Calculated properties

| Compound | Symmetry | Case | Functional | Remark | Formation enthalpy [eV] |
|---|---|---|---|---|---|
| ordered Zr₀.₇₅Ti₀.₂₅S₂ | - | neutral sulfur vacancy defect (Vac_S) (next to 1 Ti and 2 Zr) in a sheet, pure-element reservoirs, 36-atom supercell | DFT-PBEsol | doubtful | 2.12 |
| tetragonal GaNa₃I₄ | I4/mmm, #139 | neutral sodium vacancy defect (Vac_Na) (site 1 of 2), pure-element reservoirs, 32-atom supercell | DFT-PBEsol | - | 2.44 |
| orthorhombic ordered In₀.₂₅Ga₀.₇₅P₀.₂₅As₀.₇₅ | Pmm2, #25 | neutral gallium vacancy defect (Vac_Ga) (next to 4 As), pure-element reservoirs, 32-atom supercell | SevenNet-0 (machine-learned potential) | - | 1.98 |
| tetragonal Pt₉Fe₂V | P4/mmm, #123 | neutral vanadium antisite on the platinum site (site 1 of 4), pure-element reservoirs, 48-atom supercell | DFT-r2SCAN | - | -0.49 |
| IrIn2 | Fm-3m | neutral In interstitial, 24-atom cell, Ir-rich | DFT-r2SCAN | - | 1.39 |
| monoclinic HgAg₂SiSe₂Te₂ | C2, #5 | neutral selenium antisite on the silicon site (Se_Si), pure-element reservoirs, 32-atom supercell | DFT-HSE06 | doubtful: it includes the strain energy of another functional's geometry | 2.59 |
| tetragonal AgPt₈ | I4/mmm, #139 | neutral platinum vacancy defect (Vac_Pt) (next to 2 Ag and 8 Pt), Pt-rich environment, 27 atoms per supercell | DFT-r2SCAN | - | 0.87 |
| tetragonal GaZnRh₄Sc₂ | P4/mmm, #123 | neutral gallium vacancy defect (Vac_Ga), pure-element reservoirs, 32-atom supercell | PET-OMAD-S (machine-learned potential) | - | 3.78 |
| NiCu2 | P-3m1 | neutral Cu-on-Ni antisite, 27-atom cell, Cu-rich | PET-OMat-S (machine-learned potential) | - | 0.01 |
| tetragonal GaAuCa₂ | P4/mmm, #123 | neutral gallium vacancy defect (Vac_Ga), pure-element reservoirs, 32-atom supercell | revTPSS | doubtful: it includes the strain energy of another functional's geometry | 0.99 |
| tetragonal ordered Mg₀.₇₅Zn₀.₂₅Pt | I4/mmm, #139 | neutral platinum antisite on the magnesium site (Pt_Mg) (next to 4 Mg and 8 Pt), pure-element reservoirs, 32-atom supercell | MACE-MPA-0 (machine-learned potential) | - | 1.19 |
| tetragonal In₂Ni₆N | P4/mmm, #123 | neutral nickel vacancy defect (Vac_Ni) (12-fold site), pure-element reservoirs, 36-atom supercell | DFT-r2SCAN | - | 0.61 |
| NbMo3S7Se | Cm | neutral S vacancy (site 2 of 7), 24-atom cell, from the pure elements | DFT (LDA) | doubtful: it includes the strain energy of another functional's geometry | 3.72 |
| Ba2SnTe3 | P-3m1 | neutral Li interstitial, 24-atom cell, from the pure elements | DFT-PBEsol | - | -0.17 |
| Ni3Zn4 | P63/m | neutral C interstitial, 28-atom cell, Ni-rich | BEEF-vdW | doubtful: it includes the strain energy of another functional's geometry | 2.70 |
| tetragonal Ga₅PdSc | P4/mmm, #123 | neutral scandium antisite on the palladium site (Sc_Pd), pure-element reservoirs, 28-atom supercell | PET-MAD-S 1.6 (machine-learned potential) | - | 2.13 |